Computed values

At the r2SCAN level, MgTe2O5 (Pbcn) shows an electron density of states mass of 1.3 m_e, an effective density of conduction states at 300 K of 3.8e+19 per cm³, a distance to the next conduction band of 0.35 eV, a hole mass of 0.68 m_e, a hole density of states mass of 0.82 m_e and an effective density of valence states at 300 K of 1.9e+19 per cm³.

According to r2SCAN, LiBi(CO3)2 (R-3) has an electron density of states mass of 4.3 m_e, an effective density of conduction states at 300 K of 2.3e+20 per cm³, a distance to the next conduction band of 0.66 eV, a hole mass of 3.2 m_e, a hole density of states mass of 15 m_e and an effective density of valence states at 300 K of 1.5e+21 per cm³.

At the r2SCAN level, Li1 O8 Sm1 W2 (P1̄) shows an electron density of states mass of 7.1 m_e, an effective density of conduction states at 300 K of 4.7e+20 per cm³, a distance to the next conduction band of 0.26 eV, a hole mass of 4.9 m_e, a hole density of states mass of 6.1 m_e and an effective density of valence states at 300 K of 3.8e+20 per cm³.

At the r2SCAN level, As2 Ga1 K1 O7 (P1̄) shows an electron density of states mass of 0.45 m_e, an effective density of conduction states at 300 K of 7.6e+18 per cm³, a distance to the next conduction band of 1.88 eV, a hole mass of 7.6 m_e, a hole density of states mass of 7.5 m_e and an effective density of valence states at 300 K of 5.2e+20 per cm³.